{"compound": "LiMn2Cl6", "space_group": "C2/c", "method": "r²SCAN+U", "mass per unit volume [g/cm3]": 2.89, "energy above the convex hull of competing phases [meV atom⁻¹]": 46, "density of states at the Fermi energy [per eV per atom]": 0.06}
{"compound": "SrLu2O2F4", "space_group": "Aea2, #41", "method": "r²SCAN+rVV10", "mass per unit volume [g/cm3]": 7.29, "energy above the convex hull of competing phases [meV atom⁻¹]": 9, "cohesive energy per atom [eV atom⁻¹]": 6.48}
{"compound": "Na3AuS2", "space_group": "R-3c", "method": "r2SCAN meta-GGA", "mass per unit volume [g/cm3]": 3.95, "energy above the convex hull of competing phases [meV atom⁻¹]": -20, "cohesive energy per atom [eV atom⁻¹]": 3.16}
{"compound": "Rb2Ag2HfSe4", "space_group": "C222, #21", "method": "r²SCAN+rVV10", "mass per unit volume [g/cm3]": 5.54, "energy above the convex hull of competing phases [meV atom⁻¹]": -2, "cohesive energy per atom [eV atom⁻¹]": 3.94}
{"compound": "Li2ZrBr4Cl2", "space_group": "C2/c", "method": "r2SCAN meta-GGA", "mass per unit volume [g/cm3]": 3.39, "energy above the convex hull of competing phases [meV atom⁻¹]": 3, "cohesive energy per atom [eV atom⁻¹]": 3.69}
{"compound": "RhSBr5", "space_group": "P-1", "method": "r²SCAN+rVV10", "mass per unit volume [g/cm3]": 4.41, "energy above the convex hull of competing phases [meV atom⁻¹]": 14, "cohesive energy per atom [eV atom⁻¹]": 2.66}
{"compound": "MgPdHg2Bi2", "space_group": "F222, #22", "method": "DFT (PBE)", "mass per unit volume [g/cm3]": 10.76, "energy above the convex hull of competing phases [meV atom⁻¹]": 86, "cohesive energy per atom [eV atom⁻¹]": 1.92, "density of states at the Fermi energy [per eV per atom]": 0.43}
{"compound": "Cs2PdF4", "space_group": "I4/mmm, #139", "method": "r2SCAN meta-GGA", "mass per unit volume [g/cm3]": 5.28, "energy above the convex hull of competing phases [meV atom⁻¹]": 13, "cohesive energy per atom [eV atom⁻¹]": 3.65}
{"compound": "LiMgAlF6", "space_group": "P2, #3", "method": "r2SCAN meta-GGA", "mass per unit volume [g/cm3]": 3.29, "energy above the convex hull of competing phases [meV atom⁻¹]": 15, "cohesive energy per atom [eV atom⁻¹]": 5.06}
{"compound": "GdRhO3", "space_group": "Cmcm, #63", "method": "r2SCAN meta-GGA", "mass per unit volume [g/cm3]": 8.95, "energy above the convex hull of competing phases [meV atom⁻¹]": 32, "cohesive energy per atom [eV atom⁻¹]": 5.95}
{"compound": "Eu3Be3AsP2", "space_group": "P-62m", "method": "r2SCAN meta-GGA", "mass per unit volume [g/cm3]": 6.19, "energy above the convex hull of competing phases [meV atom⁻¹]": 34, "cohesive energy per atom [eV atom⁻¹]": 4.00, "density of states at the Fermi energy [per eV per atom]": 0.60}
{"compound": "CaTiGeO5", "space_group": "C2/c, #15", "method": "r²SCAN+U", "mass per unit volume [g/cm3]": 4.12, "energy above the convex hull of competing phases [meV atom⁻¹]": -20}